First-principles data

Calculations on the (10-10) surface of Zr3N (R-3c) (8.1 Å film) with HSEsol (remark: doubtful: it includes the strain energy of another functional's geometry) yield a surface energy of 2.23 J/m². Calculations on the monoclinic Pt4Rh3Ru2 (100) surface (C2/m, #12) (5.5 Å thick film) with r2SCAN yield a surface energy of 2.84 J/m². Calculations on the ThCr2Si2-type Co2Si2Sr (100) surface (7.8 Å thick film) with MACE-MPA-0 (machine-learned potential) yield a surface energy of 1.33 J/m². With SevenNet-0 (machine-learned potential), we obtain for the trigonal Cs2I3K (10-10) surface (P-3m1, #164) (13.6 Å thick film) a surface energy of 0.13 J/m². With r2SCAN+D3(BJ), we obtain for the (10-11) surface of Ba2N (R-3m) (16.8 Å film) (remark: doubtful: it includes the strain energy of another functional's geometry) a surface energy of 0.37 J/m². With HISS, we obtain for the monoclinic AgF8La2 (010) surface (C2/m, #12) (5.6 Å thick film) (remark: doubtful: it includes the strain energy of another functional's geometry) a surface energy of 0.42 J/m². Calculations on the trigonal CsKNa2Te2 (11-20) surface (P-3m1, #164) (10.7 Å thick film) with MS-PBEl (remark: doubtful: it includes the strain energy of another functional's geometry) yield a surface energy of 0.26 J/m². With LDA, we obtain for the trigonal AlGa3PSb3 (11-20) surface (P3m1, #156) (8.4 Å thick film) (remark: doubtful: it includes the strain energy of another functional's geometry) a surface energy of 0.59 J/m².